{"compound": "ZnIn2O2Cl4", "space_group": "C2/m", "method": "vdW-DF-cx", "average volume per atom [A^3/atom]": 19.9}
{"compound": "Cs3W2Mo4As6 (cesium tungsten molybdenum arsenide)", "space_group": "I4/mmm", "method": "DFT-r2SCAN", "ΔHf [eV per atom]": -0.34}
{"compound": "Ba2Rh3Cu", "space_group": "R-3m", "method": "DFT-r2SCAN", "crystallographic density Dx [g/cc]": 8.90, "energy of cohesion [eV per atom]": 4.19, "N(EF) [per eV per atom]": 0.498}
{"compound": "Cu5Hg2Ga5Cl24", "space_group": "P2", "system": "no spin", "method": "DFT-r2SCAN", "crystallographic density Dx [g/cc]": 3.41, "energy of cohesion [eV per atom]": 2.82}
{"compound": "LiSr2Cu3Se4 (lithium strontium copper selenide)", "space_group": "Pm", "method": "DFT-HSE06", "computed band gap Eg [eV]": 2.05}
{"compound": "SrAlB3O7", "space_group": "Cmme", "method": "DFT-r2SCAN", "crystallographic density Dx [g/cc]": 4.07, "decomposition energy (negative if stable) [meV atom⁻¹]": -12, "energy of cohesion [eV per atom]": 6.62}
{"compound": "H3C-Si-NH-Si-F dimer configuration", "method": "DFT-PBE", "strain and steric energy penalty [eV per dimer]": 0.26, "ionization energy [eV]": 4.15}
{"compound": "Pt/Co/Ru(0001), 25 °C, 1 Pa", "method": "RPBE", "lowest second-layer exchange energy [eV]": 0.44, "E_act for O + H [eV]": 0.51, "ΔE‡(OH + H) [eV]": 0.14}